Calculated properties

crystal, space group, expt., method, remark, result
LiTlS2, P-3m1, -, r²SCAN+rVV10, -, theoretical band gap 1.0 eV
LiNbO3-type zinc tin trioxide, -, band gap 3.4 eV, DFT-HSE06, -, theoretical band gap 3.2 eV
CoPd6Te, Fm-3m, -, DFT-r2SCAN, -, energy of formation -0.1 eV/atom
Nb8Mn12Be3Zn, P2/m, -, DFT-r2SCAN, -, density 7.41 g/cm³; cohesive energy 4.37 eV/atom; states at Fermi level 0.767 per eV per atom
V2NiCu, P2/m, -, DFT-r2SCAN, -, energy of formation -0.1 eV/atom
Cu4CrSe5, P-3m1, -, r²SCAN+rVV10, -, energy of formation -0.3 eV/atom
SrZrO3 (strontium zirconium trioxide), C2221, SrZrO3 (Pnma): density 5.48 g/cm³, DFT-r2SCAN, -, density 5.06 g/cm³; energy above competing phases 159 meV/atom; cohesive energy 6.63 eV/atom
CsNdHgPo3, Cmcm, -, DFT-HSE06, 4f levels left out, theoretical band gap 0.9 eV
Ba6Hf3TaMoTcO18, P4mm, -, DFT-r2SCAN, -, energy of formation -3.2 eV/atom
La3As4, I4/mmm, -, r²SCAN+rVV10, -, energy of formation -1.4 eV/atom
V2NiH6, I4/mmm, -, DFT-PBEsol, -, net moment 0.0 μB/atom
CaCuNiTe3, P3, -, DFT-r2SCAN, -, density 5.94 g/cm³; energy above competing phases 61 meV/atom; cohesive energy 3.60 eV/atom; states at Fermi level 0.36 per eV per atom